Simulation summary

CaV2O5 (space group P21/m), H substituting for O (next to 3 V), 1 in 20
functional: r²SCAN
net μ_spin per cell: 1 μB
maximum local spin moment: 1.066 μB

orthorhombic W2PtPd3 (space group Pmm2)
functional: PET-MAD-S 1.6 (machine-learned potential)
cell volume per atom: 15.0 Å³ per atom

monoclinic Zr10CrSb4As (space group C2), neutral Va_Zr (6-fold site), 32-atom supercell, referenced to the pure elements
functional: r2SCAN+SOC
remark: doubtful: it includes the strain energy of another functional's geometry
defect formation enthalpy ΔH_f: 0.99 eV

(11-20) rhombohedral Ru2Ni3Cu2 surface (space group R-3m), slab thickness = 5.2 Å
functional: PBEsol
vacuum work function: 4.53 eV

(100) orthorhombic K2S3 surface (space group Cmc21), slab thickness = 10.8 Å
functional: HSE06
surface energy: 0.23 J/m²

Ti15Te10Br2 (space group Cm), close pair
functional: r2SCAN+SOC
remark: doubtful: it includes the strain energy of another functional's geometry
pair interaction energy E_int (negative values indicate attraction): 0.012 eV

orthorhombic Au3In2Sb (space group Cmcm)
functional: r²SCAN
electronic density of states near the Fermi level (within about 0.4 eV): 0.348 states/eV per atom

orthorhombic Nb13Rh3 (space group Amm2), Ag_Rh (next to 12 Nb and 2 Rh), substituted fraction x = 1/6
functional: r2SCAN+SOC
remark: doubtful: it includes the strain energy of another functional's geometry
substitutional energy: 1.74 eV

(110) tetragonal MoRu2Al surface (space group P4/mmm), slab thickness = 4.2 Å
functional: vdW-DF3-opt1
electronic density of states near the Fermi level (within about 0.2 eV): 0.747 states/eV per atom

(110) tetragonal Ir3Rh5 surface (space group P4/mmm), slab thickness = 9.5 Å
functional: r²SCAN
mean NN distance: 2.624 Å
film thickness t from the outermost nuclear positions: 7.513 Å
smallest interatomic separation: 2.601 Å

antiperovskite Ti3InN, Fe_In, substituted fraction x = 1/8
functional: SOGGA
remark: doubtful: it includes the strain energy of another functional's geometry
substitutional energy: 0.29 eV

CoPd5HfGe4 (space group Amm2)
functional: WC
remark: doubtful: it includes the strain energy of another functional's geometry
E_f: -0.49 eV per atom

SnSi5CGe5 (space group Pmm2)
functional: r²SCAN
electronic density of states near the Fermi level (within about 0.4 eV): 0.104 states/eV per atom

rhombohedral BaCa2Zn2Ga2 (space group R-3m), neutral Va_Ga, 28-atom supercell
functional: HSE12
remark: doubtful: the average over energy may be far from the value at the Fermi level itself, and can even change the other way
electronic density of states near the Fermi level (within about 0.4 eV): 0.323 states/eV per atom

K4NaLiB2P4 (space group Cm)
functional: MACE-MPA-0 (machine-learned potential)
E_f: -0.43 eV per atom

cubic Mg3HgTe4 (space group P-43m), Ga_Hg, substituted fraction x = 1/4
functional: HSE06
substitutional energy: 0.47 eV

TiZn3, (0001)-oriented slab, about 8 Å thick, with platinum in place of the outermost zinc
functional: r²SCAN
electronic density of states near the Fermi level (within about 0.2 eV): 0.587 states/eV per atom

monoclinic HfZrSe3Te (space group Pm), neutral Hf_i, 24-atom supercell
functional: r2SCAN+D3(BJ)
maximum atomic displacement in the host lattice: 0.174 Å

Ru2GeSn (space group P4/mmm), (110) surface, 6.5 Å film
functional: MACE-MPA-0 (machine-learned potential)
surface energy: 1.05 J/m²

(001) tetragonal SrNi4P2 surface (space group P42/mnm), slab thickness = 5.2 Å
functional: PBEsol
surface energy: 1.52 J/m²

Pt4Au (space group I4/m)
functional: r²SCAN
E_f: 0.05 eV per atom

(010) orthorhombic KTlCdSnTe4 surface (space group I222), slab thickness = 12.6 Å
functional: HSE06
VBM depth below vacuum: 6.01 eV

tetragonal Ca2IrInN (space group P4/mmm), Al_In, substituted fraction x = 1/6
functional: r²SCAN
unit-cell parameter a: 5.105 Å
c: 3.796 Å
average distance from the dopant site to its 8 nearest neighbors: 3.154 Å
relative variation of the volume per atom: -0.591 %

orthorhombic ScGeSe3 (space group Cmc21), two-dimensional structure, 2-layer
functional: HSE06
remark: doubtful
vacuum work function: 5.63 eV